First-principles data

- LaAu (Cmcm): r2SCAN ΔEf -0.9 eV per atom
- VF4 (Cmmm): r²SCAN+U+rVV10 ΔEf -2.9 eV per atom; vs measured: VF4 (hexagonal): formation enthalpy = -1403.3 kJ/mol (298 K)